Computed values

| Crystal | Space group | Case | Functional | Result | observed |
|---|---|---|---|---|---|
| TiSnB₂O₆ | R3̄, no. 148 | - | HSE | calculated smallest direct band-gap energy E_g,dir 3.23 eV; calculated band gap with SOC 3.16 eV | - |
| KFe₂Al₃Si₂O₁₂H₂ | P1, no. 1 | - | r²SCAN | density ρ 3.21 g/cc; energy above the lowest-energy combination of other phases 20 meV atom⁻¹; E_coh per atom 5.67 eV per atom | KFe2Al3Si2O12H2 (siderophyllite, C2/m): density 3.1 g/cm³ |
| NiLaGe₃ | Cmmm, no. 65 | (311) facet, NSP calculation | r²SCAN | workfunction 3.7 eV | - |
| Cd₄Se₃S | P4̄3m, no. 215 | - | r²SCAN+rVV10 | E_f -0.7 eV per atom | - |
| Be₂SrN₂ | I4/mcm, no. 140 | - | HSE | calculated electronic band gap 3.1 eV | - |
| Ba₃P₄ | Fdd2, no. 43 | - | diffusion Monte Carlo on cohesion (with LDA's fixed nodes, against r²SCAN) | DMC correction to the cohesive energy -0.16 eV per atom | - |
| Ca₇Ba₆H₂₆ | P1̄, no. 2 | NSP calculation | r²SCAN | density ρ 3.12 g/cc; E_coh per atom 2.85 eV per atom | - |
| Pd₂ScSi₂ | I4/mmm, no. 139 | (114) facet | r²SCAN | workfunction 4.3 eV | - |